Computed values

We ran r2SCAN+rVV10 on the etch step (*O)3Si(OH) + HCOOH(g) → (*O)2Si(OCHO)(OH) + *OH (HCOOH breaking the Si-O back bond) on hydroxylated (101) face of α-cristobalite (SiO₂) bearing 4.9 Q³ silanols per nm² (1.63 nm² surface cell) (remark: this method missed its lab check on barriers) and found that its activation energy from the adsorbed state is 1.61 eV, its TS energy relative to isolated reactants is 0.76 eV, its Ea,rev is 0.17 eV and its overall energy barrier (largest rise from any state to a later one) is 1.61 eV.
When the reaction SiH3Me → SiH2Me* + H* (SiH3Me = methylsilane) on Si(100)-p(2×2) (bare surface, buckled dimers) (1.18 nm² supercell) is calculated with optB88-vdW//r2SCAN+rVV10 (remark: r2SCAN+rVV10 missed its lab check on barriers; a lower path may exist), the activation barrier from the adsorbed state is 0.40 eV and the ETS relative to the separated reactants is -0.21 eV.